The yttrium–calcium complex (Y(Al)–Ca(Al)) in wurtzite AlN (charge +1, spin 1, about Cs symmetry, nucleus: Al with 4 N at 1.86 to 1.90 Å, 1.9 Å from the atom with the most spin, mean of 2 alike) was studied in DD-PBE0 on HSE06 geometries (remark: the isotropic part lacks core polarization), where its isotropic ²⁷Al hyperfine coupling a equals -13.5 MHz and its axial ²⁷Al hyperfine coupling b (A∥ = a + 2b) equals 0.46 MHz.